Relaxed structures from a DFT study of interstitial H near the interface of GeO2 on Ge(110)

They can include metastable forms and reference structures, such as a clean host or a free molecule. Learned potentials proposed many of the starting structures, and made any amorphous part.

A periodic cell (Ge127H5O71, charge -1), relaxed in HSE06:
203
Lattice="11.3532 0 0 0 12.0419 0 -0.2367 0.3268 27.2834" pbc="T T T"
O 11.023 7.998 0.142
Ge 8.626 6.176 0.546
Ge 2.752 2.069 0.716
Ge 1.34 0.081 0.822
Ge 7.354 4.036 0.811
Ge 2.703 5.98 0.83
Ge 2.67 10.036 0.755
Ge 8.456 10.111 0.783
Ge 7.147 0.128 0.904
Ge 8.704 1.97 0.925
Ge 1.318 8.014 0.855
Ge 1.268 3.998 0.984
Ge 7.112 8.087 0.969
Ge 4.297 2.107 2.679
Ge 4.309 6.037 2.746
Ge 9.92 6.132 2.747
Ge 5.612 0.039 2.798
Ge 5.812 4.068 2.781
Ge 4.197 10.056 2.764
Ge 9.895 10.067 2.808
Ge 0.031 8.1 2.948
Ge 5.683 8.075 2.941
Ge 0.011 12.054 2.891
Ge 10.005 2.043 2.962
Ge 11.297 4.098 2.999
Ge 2.859 2.084 4.733
Ge 2.88 6.078 4.799
Ge 8.51 6.09 4.795
Ge 2.856 10.068 4.833
Ge 8.493 10.099 4.824
Ge 1.463 12.083 4.85
Ge 7.041 12.084 4.813
Ge 8.477 2.044 4.864
Ge 1.446 4.091 4.905
Ge 7.1 4.077 4.859
Ge 1.43 8.073 4.922
Ge 7.08 8.084 4.943
Ge 4.237 2.078 6.787
Ge 9.93 2.065 6.845
Ge 5.671 4.08 6.85
Ge 4.26 6.087 6.843
Ge 9.919 6.086 6.835
Ge 4.254 10.089 6.848
Ge 9.924 10.096 6.825
Ge 0.003 12.104 6.838
Ge 5.653 12.11 6.827
Ge -0.008 4.085 6.882
Ge -0.008 8.085 6.893
Ge 5.674 8.09 6.947
Ge 2.802 2.083 8.801
Ge 8.518 2.082 8.848
Ge 2.826 6.097 8.849
Ge 2.807 10.096 8.835
Ge 8.506 10.098 8.841
Ge 7.097 12.116 8.807
Ge 1.394 4.102 8.894
Ge 7.094 4.084 8.85
Ge 8.518 6.091 8.878
Ge 1.39 8.085 8.894
Ge 1.39 12.108 8.857
Ge 7.09 8.086 8.954
Ge 4.231 2.084 10.792
Ge 5.646 4.09 10.828
Ge 4.258 10.094 10.808
Ge 9.914 10.087 10.846
Ge 5.65 12.114 10.776
Ge 9.93 2.118 10.852
Ge -0.018 4.124 10.912
Ge 4.23 6.089 10.872
Ge 9.877 6.111 10.948
Ge -0.006 8.102 10.91
Ge -0.042 12.114 10.862
Ge 5.663 8.093 10.98
Ge 7.175 12.123 12.677
Ge 2.792 2.065 12.782
Ge 8.472 2.132 12.811
Ge 2.918 10.142 12.835
Ge 1.419 12.08 12.825
Ge 1.373 4.075 12.937
Ge 6.955 4.1 12.888
Ge 2.814 6.093 12.892
Ge 1.467 8.135 12.884
Ge 8.511 10.073 12.851
Ge 8.391 6.108 12.967
Ge 6.995 8.144 13.089
Ge 5.875 0.257 14.678
Ge 4.205 2.029 14.769
Ge 9.853 1.955 14.819
Ge -0.022 8.07 14.824
Ge 9.915 10.047 14.842
Ge 4.36 10.379 14.84
Ge -0.045 12.031 14.786
Ge 11.201 4.011 14.905
Ge 5.445 4.14 14.876
Ge 9.902 6.089 14.918
Ge 4.136 6.238 14.977
Ge 5.513 8.258 15.191
O 7.027 0.363 16.067
O 3.144 1.627 16.141
O 6.722 3.945 16.097
H 9.021 10.034 16.083
O 3.124 10.706 16.061
O 2.999 6.223 16.345
O 0.795 12.023 16.347
O 0.815 4.061 16.4
O 0.815 8.121 16.391
O 9.06 6.38 16.47
Ge 8.443 1.245 16.684
Ge 2.483 12.169 16.748
O 6.11 8.185 16.875
H 6.322 11.448 17.194
Ge 2.015 7.286 17.312
O 5.607 10.912 17.592
O 9.197 12.074 17.744
O 11.069 1.949 17.796
Ge 6.866 3.708 17.817
O 7.949 2.366 17.941
Ge 0.186 3.6 17.962
Ge 9.086 5.858 18.133
O 2.912 8.534 18.111
Ge 6.078 9.364 18.197
O 10.182 4.56 18.435
O 2.726 0.226 18.459
O 7.511 5.173 18.489
O 5.373 3.239 18.579
O 1.25 6.334 18.553
Ge 10.386 0.71 18.831
O 7.694 9.317 18.852
O 1.42 3.645 19.172
O 9.427 7.158 19.249
O 0.143 11.52 19.347
O 3.729 5.286 19.463
O 5.061 9.112 19.588
Ge 1.998 5.208 19.669
Ge 3.358 8.885 19.761
Ge 1.807 11.719 19.833
Ge 4.721 3.968 20.022
Ge 8.221 8.157 20.037
O 9.853 1.585 20.219
O 6.89 7.11 20.422
O 2.439 10.211 20.405
O 3.132 7.63 20.931
O 3.636 3.047 21.001
O 6.075 4.42 20.994
O 1.898 0.837 21.124
O 7.427 0.655 21.26
O 1.457 5.502 21.288
O 8.704 8.992 21.488
Ge 8.852 1.594 21.618
Ge 6.625 5.925 21.643
O 4.59 0.463 21.675
Ge 3.28 1.587 21.866
O 8.423 3.223 21.953
Ge 1.943 7.001 22.04
O 0.576 8.04 22.193
O 6.226 10.365 22.239
Ge 6.162 12.111 22.303
O 5.303 6.542 22.602
O 8.027 5.719 22.667
O 11.078 10.652 22.71
Ge 7.677 9.547 22.805
O 9.753 1.098 23.013
Ge 8.507 4.192 23.393
O 2.82 1.907 23.516
Ge 0.398 9.223 23.481
O 2.649 6.651 23.588
O 8.448 10.772 23.747
Ge 9.988 11.571 23.692
O 7.205 8.251 23.841
O 6.351 0.784 23.886
O 10.085 4.104 24.053
Ge 5.712 7.38 24.061
H 1.72 9.617 24.091
O 4.519 3.893 24.37
O 10.414 8.614 24.475
O 7.339 3.741 24.605
O 4.447 8.46 24.594
Ge 3.029 3.084 24.793
O 1.775 4.328 24.796
H 4.013 12.335 25.039
O 0.156 5.98 25.107
Ge 1.941 6.407 25.159
O 0.349 2.298 25.282
Ge -0.015 4.066 25.27
Ge 5.894 4.469 25.26
O 6.063 6.199 25.28
O 10.606 11.723 25.308
Ge 5.492 12.236 25.306
O 6.013 10.571 25.583
Ge 10.736 7.535 25.826
O 1.293 7.937 25.822
Ge 4.782 9.417 26.012
Ge 10.935 1.099 26.299
O 9.207 6.647 26.264
O 3.231 2.331 26.35
O 3.105 6.037 26.437
O 3.406 10.345 26.535
O 6.013 1.014 26.743
O 9.39 1.807 26.764
H 9.103 10.425 26.824
O 5.79 4.058 26.937
O 11.089 4.269 27.026
O 5.392 8.359 27.232

A periodic cell (Ge254H9O142, charge +1), relaxed in HSE06:
405
Lattice="11.3532 12.0419 0 -11.3532 12.0419 0 -0.2367 0.3268 27.2834" pbc="T T T"
Ge -2.861 6.146 0.743
Ge -8.6 14.159 0.73
Ge 2.776 14.158 0.693
Ge -2.871 18.168 0.749
Ge 2.627 6.223 0.801
Ge -8.681 10.063 0.814
Ge -2.953 10.123 0.802
Ge 2.676 10.094 0.841
Ge 8.417 10.109 0.806
Ge 1.338 12.182 0.847
Ge 2.618 18.216 0.761
Ge 1.351 4.118 0.887
Ge -10.009 12.162 0.866
Ge -4.268 12.17 0.913
Ge 7.108 12.162 0.897
Ge 8.663 14.014 0.944
Ge -4.092 16.025 0.875
Ge 7.267 16.045 0.866
Ge 1.322 16.124 0.879
Ge -4.292 8.114 1.043
Ge 7.071 8.106 1.044
Ge -2.694 13.995 0.964
Ge 1.186 20.181 1.043
Ge 1.189 8.18 1.092
Ge 4.242 6.12 2.738
Ge -7.093 14.17 2.717
Ge 4.26 14.171 2.698
Ge 4.23 18.152 2.713
Ge -1.487 6.112 2.833
Ge -7.184 10.106 2.818
Ge 4.192 10.126 2.824
Ge -1.544 10.155 2.842
Ge -5.765 12.114 2.828
Ge 5.616 12.134 2.825
Ge -5.636 16.154 2.808
Ge 5.718 16.156 2.801
Ge -1.476 18.146 2.828
Ge -1.534 22.183 2.845
Ge -0.013 0.049 2.92
Ge -0.019 4.137 2.926
Ge -0.005 12.091 2.91
Ge -0.007 16.171 2.935
Ge -1.359 2.091 2.954
Ge -5.726 8.116 2.991
Ge 5.637 8.129 2.992
Ge -1.351 14.132 2.962
Ge -0.127 20.183 3.047
Ge -0.149 8.15 3.071
Ge 2.828 14.149 4.75
Ge 2.838 6.113 4.804
Ge -4.339 12.141 4.838
Ge 7.026 12.142 4.841
Ge -8.536 14.149 4.757
Ge 2.841 18.149 4.793
Ge 1.417 4.123 4.891
Ge -2.898 6.106 4.862
Ge 1.398 8.113 4.945
Ge -8.542 10.104 4.863
Ge -2.913 10.147 4.867
Ge 2.818 10.114 4.863
Ge 8.447 10.145 4.869
Ge -9.933 12.116 4.885
Ge 1.422 12.121 4.881
Ge -2.892 14.136 4.866
Ge 8.465 14.142 4.869
Ge -4.309 16.15 4.871
Ge 7.04 16.15 4.868
Ge 1.422 16.16 4.898
Ge -2.891 18.148 4.855
Ge 1.396 20.144 4.939
Ge -4.306 8.121 4.972
Ge 7.054 8.12 4.974
Ge 4.228 6.118 6.849
Ge -1.46 10.126 6.849
Ge -5.731 12.142 6.844
Ge 5.627 12.143 6.845
Ge -7.15 14.146 6.805
Ge 4.204 14.144 6.804
Ge 4.228 18.158 6.84
Ge -1.453 2.102 6.858
Ge -0.033 4.111 6.877
Ge -1.461 6.11 6.87
Ge -0.042 8.113 6.916
Ge -7.125 10.116 6.865
Ge 4.23 10.118 6.867
Ge -11.39 12.133 6.864
Ge -0.036 12.135 6.862
Ge -1.456 14.142 6.857
Ge -5.721 16.145 6.868
Ge -0.032 16.149 6.878
Ge 5.632 16.144 6.867
Ge -1.462 18.148 6.87
Ge -0.043 20.15 6.911
Ge -1.457 22.165 6.851
Ge -5.709 8.113 6.97
Ge 5.646 8.114 6.97
Ge -8.571 10.115 8.847
Ge -4.28 12.137 8.818
Ge 7.074 12.137 8.82
Ge -8.58 14.142 8.813
Ge 2.774 14.142 8.814
Ge 2.802 18.157 8.848
Ge 1.374 4.123 8.887
Ge -2.862 6.109 8.904
Ge 2.802 6.116 8.858
Ge 1.369 8.106 8.909
Ge -2.874 10.118 8.86
Ge 2.783 10.117 8.85
Ge 8.479 10.116 8.861
Ge -9.988 12.128 8.87
Ge 1.364 12.129 8.871
Ge -2.865 14.146 8.857
Ge 8.489 14.146 8.856
Ge -4.288 16.148 8.863
Ge 7.066 16.148 8.861
Ge 1.373 16.164 8.887
Ge -2.862 18.15 8.904
Ge 1.369 20.146 8.902
Ge -4.286 8.106 8.969
Ge 7.066 8.105 8.972
Ge -1.439 2.131 10.849
Ge -7.112 10.106 10.812
Ge 4.24 10.107 10.816
Ge -5.723 12.124 10.783
Ge 5.628 12.126 10.785
Ge -7.137 14.137 10.794
Ge 4.213 14.137 10.798
Ge -5.729 16.142 10.839
Ge 5.624 16.142 10.838
Ge -0.037 4.135 10.903
Ge 4.21 6.102 10.881
Ge -0.028 8.112 10.923
Ge -1.456 10.101 10.858
Ge -0.062 12.127 10.873
Ge -1.439 14.175 10.851
Ge -0.036 16.177 10.903
Ge 4.212 18.143 10.868
Ge -0.027 20.153 10.918
Ge -1.457 22.142 10.856
Ge -0.062 24.167 10.87
Ge -1.495 6.121 10.963
Ge -5.711 8.102 10.987
Ge 5.64 8.103 10.992
Ge -1.494 18.163 10.963
Ge -4.191 12.127 12.678
Ge 7.158 12.126 12.68
Ge -8.452 10.146 12.833
Ge 2.895 10.149 12.836
Ge -9.941 12.088 12.823
Ge 1.407 12.091 12.83
Ge -8.567 14.112 12.783
Ge 2.784 14.114 12.789
Ge -2.891 14.174 12.81
Ge 8.458 14.173 12.805
Ge 1.367 4.077 12.92
Ge 2.797 6.101 12.9
Ge 1.45 8.142 12.893
Ge -2.859 10.076 12.857
Ge 8.491 10.077 12.854
Ge -4.409 16.138 12.893
Ge 1.367 16.123 12.919
Ge 6.941 16.136 12.894
Ge 2.802 18.143 12.884
Ge 1.453 20.182 12.884
Ge -2.981 6.105 12.976
Ge -2.98 18.149 12.977
Ge -4.367 8.145 13.085
Ge 6.985 8.145 13.09
Ge -5.486 12.298 14.68
Ge 5.861 12.295 14.683
Ge -1.502 1.936 14.801
Ge -0.038 8.061 14.835
Ge -1.456 10.038 14.848
Ge -6.996 10.373 14.827
Ge 4.349 10.373 14.83
Ge -0.052 12.011 14.789
Ge -1.497 13.984 14.808
Ge -7.155 14.072 14.77
Ge 4.193 14.069 14.781
Ge -0.038 20.104 14.822
Ge -1.455 22.078 14.839
Ge -0.054 24.052 14.775
Ge -0.162 3.993 14.874
Ge -1.453 6.069 14.91
Ge -0.161 16.043 14.875
Ge -5.914 16.181 14.883
Ge 5.44 16.176 14.887
Ge -1.457 18.117 14.915
Ge 4.139 6.24 14.976
Ge 4.143 18.278 14.957
Ge -5.836 8.257 15.181
Ge 5.512 8.262 15.188
H -2.35 10.029 16.088
H 9.008 10.028 16.083
O -8.211 10.692 16.069
O 3.155 10.68 16.095
O -4.329 12.389 16.067
O 7.012 12.381 16.076
O 3.112 13.649 16.132
O -8.242 13.663 16.119
O -4.633 16.006 16.103
O 6.721 16.009 16.108
O -10.565 11.973 16.337
O 0.794 11.956 16.347
O 2.999 18.248 16.316
O 0.814 4.056 16.366
O 3.024 6.219 16.365
O 0.805 8.097 16.403
O 0.823 16.1 16.357
O 0.806 20.155 16.386
O -2.269 6.308 16.482
O -2.276 18.377 16.484
Ge 2.478 12.142 16.748
Ge -8.879 12.154 16.725
Ge -2.901 13.26 16.667
Ge 8.447 13.251 16.661
O -5.205 8.199 16.851
O 6.119 8.212 16.869
H -5.03 11.451 17.208
H 6.313 11.454 17.232
Ge 2.022 7.279 17.311
Ge 2.025 19.319 17.279
O -5.727 10.921 17.642
O 5.624 10.938 17.696
O 9.207 12.044 17.729
O -2.138 12.057 17.735
O -0.252 1.91 17.766
O -0.239 13.958 17.756
Ge -4.457 15.731 17.81
Ge 6.901 15.726 17.813
Ge 0.225 3.558 17.927
O -3.373 14.393 17.92
O 7.996 14.394 17.912
Ge 0.231 15.61 17.921
Ge -2.212 5.8 18.144
O 2.89 8.531 18.137
Ge -2.222 17.848 18.141
O 2.936 20.564 18.068
Ge -5.246 9.357 18.189
Ge 6.089 9.361 18.214
O -8.635 12.265 18.437
O -1.087 4.535 18.489
O -3.782 5.12 18.527
O 2.724 12.251 18.459
O -1.107 16.569 18.454
O -3.797 17.171 18.521
O 1.296 18.354 18.532
O 1.3 6.308 18.568
O -5.94 15.244 18.592
O 5.425 15.231 18.597
O -3.626 9.303 18.847
Ge -0.939 12.742 18.803
Ge 10.403 12.724 18.801
O 7.707 9.281 18.871
O 1.518 3.578 19.085
O 1.511 15.639 19.084
O -1.874 7.124 19.237
O -1.895 19.153 19.26
O 0.144 11.511 19.385
O 0.138 23.532 19.366
O 3.804 5.271 19.506
O 3.803 17.306 19.461
Ge 2.068 5.134 19.605
O -6.265 9.061 19.573
O 5.073 9.052 19.602
Ge 2.065 17.201 19.6
Ge -7.971 8.86 19.717
Ge 3.367 8.877 19.773
Ge -9.536 11.679 19.799
Ge 1.819 11.705 19.837
Ge -3.083 8.126 20
Ge -6.567 15.972 20.037
Ge 4.776 15.976 20.027
Ge -3.106 20.148 20.026
O 9.882 13.624 20.183
O -1.467 13.663 20.17
O -4.424 7.095 20.403
O -8.894 10.179 20.371
O 2.449 10.198 20.423
O -4.445 19.119 20.449
O 3.134 19.652 20.891
O 3.149 7.65 20.999
O -7.677 15.075 21.021
O 3.668 15.087 21.009
O -5.21 16.389 21.034
O 6.138 16.412 21.016
O -9.411 12.832 21.102
O 1.93 12.862 21.13
O 1.504 5.402 21.235
O 1.482 17.474 21.212
O -3.842 12.786 21.332
O 7.489 12.781 21.345
O -2.575 8.936 21.468
O -2.607 20.97 21.49
Ge -4.691 5.906 21.612
O -6.661 12.487 21.591
Ge -2.357 13.639 21.635
Ge 8.987 13.607 21.645
O 4.65 12.516 21.651
Ge -4.693 17.919 21.651
Ge -8.002 13.559 21.791
Ge 3.318 13.614 21.851
O -2.624 3.221 22.048
Ge 1.931 6.91 21.969
O -2.641 15.286 22.05
Ge 1.962 18.964 21.963
O 0.518 7.894 22.169
O -5.05 10.369 22.173
O 6.279 10.384 22.189
O 0.556 19.97 22.174
Ge -5.118 12.11 22.296
Ge 6.203 12.128 22.315
O -3.282 5.733 22.646
O -6.008 6.529 22.577
O 5.316 6.474 22.612
Ge -3.628 9.523 22.746
O -3.303 17.769 22.706
Ge 7.693 9.525 22.761
O -0.035 10.564 22.949
O -1.375 13.048 22.941
O 9.974 13.015 22.95
O -0.002 22.587 23.044
Ge -2.751 4.26 23.412
Ge -2.717 16.294 23.447
Ge 0.224 8.958 23.509
O -8.42 13.833 23.478
O 2.884 13.924 23.51
O 2.654 18.53 23.505
O 2.484 6.365 23.582
O -2.819 10.758 23.643
Ge 0.239 20.958 23.564
O 8.529 10.732 23.671
Ge -1.272 11.524 23.731
O -4.125 8.271 23.827
O 7.168 8.283 23.846
Ge 10.074 11.496 23.755
O -5.02 12.769 23.912
O 6.34 12.774 23.932
H 1.977 4.998 24.042
Ge -5.594 7.363 24.034
O -1.168 4.518 24.148
Ge 5.736 7.334 24.052
O -1.166 16.549 24.193
O -1.173 8.428 24.436
O 4.561 15.944 24.359
O -6.802 15.958 24.362
O -1.206 20.419 24.423
O 1.731 4.151 24.555
O 4.39 8.335 24.607
O -6.892 8.406 24.581
O 1.643 8.884 24.569
O -3.92 15.751 24.603
O 7.44 15.783 24.603
Ge -8.205 15.007 24.718
O 1.567 20.788 24.71
Ge 3.062 15.131 24.759
O 1.75 16.292 24.804
H -7.37 12.239 25.046
H 3.945 12.27 25.032
Ge 2.033 19.104 25.014
Ge 2.101 7.272 25.058
O 0.267 2.133 25.184
Ge -0.005 3.846 25.224
O -5.212 6.179 25.243
O 0.194 14.18 25.169
Ge -5.373 16.475 25.243
Ge 5.958 16.493 25.229
Ge -5.888 12.153 25.313
Ge 5.422 12.171 25.304
Ge 0.076 15.93 25.251
O -5.234 18.203 25.269
O -0.878 11.646 25.412
O 10.425 11.674 25.443
O 0.532 6.521 25.481
O 5.935 10.497 25.548
O 0.443 18.434 25.475
O -5.359 10.501 25.611
Ge -0.862 7.524 25.904
Ge -0.904 19.504 25.885
Ge -6.587 9.335 26.036
Ge 4.746 9.328 26.035
O -8.195 14.381 26.316
O 3.234 14.365 26.325
Ge -0.476 1.038 26.378
O 3.09 6.85 26.42
Ge -0.493 13.079 26.353
O -2.272 18.605 26.444
O 3.068 18.807 26.381
O -2.206 6.593 26.463
O -7.959 10.25 26.594
O 3.353 10.201 26.597
O -5.409 13.017 26.743
O 5.933 12.988 26.75
H -2.305 10.416 26.847
O -2 13.876 26.794
O 9.436 14.011 26.784
O -0.14 4.335 26.876
H 9.064 10.395 26.851
O -5.581 16.067 26.908
O 5.787 16.092 26.902
O -0.225 16.28 26.947
O -0.342 8.637 27.138
O -5.93 8.275 27.225
O 5.454 8.278 27.2
O -0.402 20.593 27.15
